Computed values

RbGeS2 (Pnma, No. 62); r²SCAN; net magnetic moment 0.0 μB/atom